Computed values

1. Co2ZnSi (Cmmm, No. 65): rMS-RPBEl atomic volume 10.9 Å³ per atom
2. Pb3CdSe2Te2 (R-3m, No. 166): PET-OMAD-S (machine-learned potential) atomic volume 29.1 Å³ per atom